Computed values

1. Cu4PtNb (space group No. 216): GGA-PBEsol density of states within about 0.2 eV of the Fermi level 0.603 states/eV per atom